DFT results

## InGaZnO4 in a low-density amorphous state at 5.24 g/cm³, In atom (bonded to 5 O; 3.84 Å from the defect) at an O vacancy (charge +2; the missing O was bonded to 2 Ga and 1 Zn; nearest metals Zn at 1.7 Å, Ga at 2.6 Å, Ga at 2.8 Å, Ga at 3.6 Å and Ga at 3.7 Å)
HSE06 on r2SCAN geometries results
remark: such values missed their lab check, which had only other elements; a learned potential made the glass; includes a lasting rearrangement of the glass
C_Q(¹¹⁵In): 284 MHz